Calculated properties

r2SCAN+rVV10 run on perovskite KNbO3, (001) film at 0% biaxial strain, space group R3m, pseudocubic axes a ≤ b (remark: this method missed its lab check; the cell is polar, so this may be a frozen ferroelectric's response; r2SCAN+rVV10 missed a lab check of how strain shifts anatase's soft mode) finished: soft-mode fraction of the ionic dielectric constant along a = 0.72, b-axis soft-mode contribution normalized to the b-axis ionic dielectric constant = 0.72
DFT-LDA run on SrTiO₃ perovskite, (110) film clamped to the lattice of SrVO3, space group Imma, pseudocubic axes a ≤ b (remark: the same calculation in r2SCAN+rVV10 missed its lab check; functionals disagree on whether it's polar; r2SCAN+rVV10 missed a lab check of how strain shifts anatase's soft mode; omits the quantum motion that keeps real SrTiO3 non-polar) finished: soft-mode fraction of the ionic dielectric constant along a = 0.50, b-axis soft-mode contribution normalized to the b-axis ionic dielectric constant = 0.50
GGA-PBEsol run on Ruddlesden-Popper form of Sr₃Ti₂O₇, (001) film coherently strained by 0% in plane, I4/mmm, undistorted RP cell frame with a ≤ b (remark: the same calculation in r2SCAN+rVV10 missed its lab check; r2SCAN+rVV10 missed a lab check of how strain shifts anatase's soft mode) finished: soft-mode fraction of the ionic dielectric constant along a = 0.56, b-axis soft-mode contribution normalized to the b-axis ionic dielectric constant = 0.56
GGA-PBEsol run on cell of 16 MgO formula units in the NaCl structure with 8 Cd substituting for Mg, SQS, no configurational averaging, zero stress, space group: P1, pseudocubic axes: a ≤ b ≤ c (remark: the same calculation in r2SCAN+rVV10 missed its lab check; the gap is narrow, which makes responses unsure) finished: soft-mode fraction of the ionic dielectric constant along a = 0.21, b-axis soft-mode contribution normalized to the b-axis ionic dielectric constant = 0.14, soft-mode fraction of the ionic dielectric constant along c = 0.35